AgFe2V3O12 in P-1 by r2SCAN+U → largest local moment 3.94 Bohr magnetons, magnetic polarization J 0.00 T, ferromagnetic stabilization energy relative to the lowest competing magnetic order -10 meV per magnetic atom
PbNd2Si2Se8 in Cc by hybrid DFT (HSE06) (remark: 4f levels left out) → theoretical minimum vertical gap between the valence and conduction bands 2.63 eV, theoretical band-gap energy (incl. SOC) 2.21 eV
Ni3Cu in No. 221 by DFT (r2SCAN) → largest local moment 0.62 Bohr magnetons, magnetic polarization J 0.47 T, magnitude of the spin polarization at the Fermi level 62 %, ferromagnetic stabilization energy relative to the lowest competing magnetic order 52 meV per magnetic atom
titanium(IV) nitrate in No. 14 by r2SCAN+rVV10 → incompressibility 13 GPa
Sc6AsS5 in No. 12 by DFT (r2SCAN) → spectral width of the transparent region above the lowest plasmon frequency 0.00 eV, spectral bandwidth of optical hyperbolicity 0.00 eV, chroma C* 46, lightness L* 62.5, CIELAB a* 26, b* 38
Sr4Nb3O10 in No. 139 by r2SCAN+rVV10 → magnetic moment 0.00 μB/atom
MoO(PO4) in No. 9 by Boltzmann equation in the hybrid HSE06 (remark: without scattering by spins) → lattice thermal conductivity anisotropy ratio κ_max/κ_min at 300 K (BTE, HSE06) 2.46, lattice thermal conductivity along the least conductive direction at 300 K (BTE, HSE06) 2.98 W/m·K, average κL at 300 K (HSE06, BTE) 4.45 W/m·K
In2Si2O7 in C2/m by r2SCAN+rVV10 → E_f -2.56 eV per atom
PtIn6Ga2O8 in No. 225 by DFT (r2SCAN) → elastic shear modulus 59 GPa, Young's modulus E 157 GPa
ZnAlSbTe in No. 160 by PBEsol, with HSE06's band energies → μw (n-type) 77 cm²/Vs, electron mobility along [001] (tetragonal) or [0001] (trigonal or hexagonal) 1500 cm²/Vs
chromium(II) orthosilicate in No. 70 by DFT (r2SCAN) → theoretical density 4.27 g/cm³, energy relative to the most stable decomposition products 113 meV per atom, crystal binding energy relative to isolated atoms 5.63 eV per atom
Sc3HfSi8 in Pmm2, (110) surface by DFT (r2SCAN) → specific surface energy 1.45 J/m2
BaAuSi(210) in No. 198 by DFT (r2SCAN) → E_vac − EF 3.02 eV
BaAuO2 in C2/m by an optimally tuned hybrid (PBE-based) → SR exact-exchange weight from optimal tuning 21.4 %, Wannier spread Ω of the orbital used for tuning 1.49 Å²
Sr3Ga4O9 in No. 2 by DFT (r2SCAN) → E_f -2.55 eV per atom
Mg2CdZnS4 in No. 31 by r2SCAN+rVV10 → elastic shear modulus 22 GPa, Young's modulus E 58 GPa